DFT results

* the reaction Mo(N(CH3)2)* → Mo(CH3NCH2)* + H* on Mo(111): rev-vdW-DF2 (remark: this method puts whole depositions too far uphill) ΔE of reaction with adsorbates at infinite separation -0.02 eV
* gas-phase reaction Al(N(CH3)2)Br2 → Al(N(CH3)2)Br + Br: a collision-limit estimate on r2SCAN-D4//PBE0-D3(BJ) with Lindemann falloff (remark: not checked against measurements) log10 of the upper limit to the rate constant in s⁻¹ at 300 °C in 100 Pa of N2 -20.6
* H/Si(001)-(2×1) (fully covered apart from the reacting sites), band of the Ge-Si stretch of SiH3 bonded to Ge (mixed with the motion of the slab's own bonds; one mode per cell) at the reacting site after the step Si2H6(g) → SiH3* + SiH3* (at neighbouring atoms of two dimers in one row (bare Si and bare Ge)), slab model with a cell area of 2.4 nm²: GGA-PBEsol (remark: not checked against measurements; the product may have lower forms; less sure, as it couples to atoms that were held) IR intensity per cell with the field normal to the surface 0.0 km/mol
* ordered Hf0.5Zr0.5O2 (Cmmm), gold-on-hafnium substitution: r2SCAN with HSE06 band edges most positive thermodynamically stable charge state 1 e, lower end of the stable charge-state range -3 e